We ran HSE06+rVV10 on r2SCAN+rVV10 geometries on Zr single atom on defective free-standing 1H-MoSe2 monolayer with a four-atom vacancy (1 Mo + 3 neighbouring Se) cut from the upper side (binding site reached from above, in-plane periodic sheet, 77 atoms per cell excluding the adatom) and found that its highest filled level relative to the vacuum (on the atom's side) is -5.69 eV and its lowest empty level relative to the vacuum (on the atom's side) is -4.74 eV.
When one Sc atom on a free-standing trigonal-prismatic (1H) MoSe2 monolayer lacking one Se atom in the upper face and the Se atom directly beneath it (adatom at its adsorption site, supercell with 79 sheet atoms) is calculated with HSE06+rVV10 on r2SCAN+rVV10 geometries, the highest filled level relative to the vacuum (on the atom's side) is -5.10 eV and the lowest empty level relative to the vacuum (on the atom's side) is -3.90 eV.